| Crystal | Symmetry | Case | Theory | Result |
|---|---|---|---|---|
| In₂GaAlN₄ | #38 | +0.5% strain applied along the [100] axis | HSE | V/N 13.0 A^3/atom |
| ScMnRh₂ | #123 | - | PET-OMat-S (machine-learned potential) | lowest Γ-point phonon frequency excluding acoustic modes (imaginary reported as negative) 117.3 cm-1 |